Calculated properties

InAuAg2 in Imm2, orthorhombic was studied in PBEsol, where its mixing energy relative to Ag3In and Au3In in the I4/mmm structure equals -36.17 meV/atom.